r²SCAN predicts that rhombohedral KNbO3 (R3m) has a theoretical lowest direct band-gap energy E_dir of 3.633 eV.